Simulation summary

the study of adsorption in HSE06+D4 (starting from r2SCAN's structures) gives rhombohedral MgNi4Ti3(0001) surface in R-3m a ΔE_ads of H (HSE06-D4) of -0.58 eV.
r2SCAN+U gives orthorhombic Ba4MnO8Ti in Cmmm an elastic shear modulus of 57 GPa and an elastic modulus (E) of 147 GPa.
the study of adsorption in HSE06 (starting from r2SCAN's structures) gives cubic GePd7(111) surface in Fm-3m a S adsorption energy (HSE06) of -1.507 eV.
r2SCAN+rVV10 gives rhombohedral Nb4Se10W in R3m an enthalpy of formation of -0.92 eV atom⁻¹.